Q: What does transition-state theory on optB88-vdW//r2SCAN+rVV10 (no better than guessing on published processes) give for the initial uptake of tetrakis(dimethylamido)hafnium with no inhibitor on bare W(110) vs. a-HfO₂ (6.7 OH/nm²) (at 10 Pa precursor) (remark: r2SCAN+rVV10 missed its lab check on sticking probabilities; first steps on ideal surfaces, not a film's selectivity; one patch of a glass that a learned potential made; this approach missed its lab check on selectivity; uptake on W(110) may be too high)?
A: The log10 of the uptake rate ratio of W(110) to HfO₂ at 150 °C is 0.0, the log10 of the uptake rate ratio of W(110) to HfO₂ at 250 °C is 0.0 and the log10 of the uptake rate ratio of W(110) to HfO₂ at 350 °C is 0.0.